Formula	Symmetry	Theory	Valence band effective density of states N_v at room temperature [cm^-3]	Valence-band separation E_v1 − E_v2 within the VBM spin channel [eV]	Absolute energy difference between the majority- and minority-spin VBMs [eV]
Na2InPuI6	R3	r2SCAN+rVV10	7.1e+19	0.09	0.17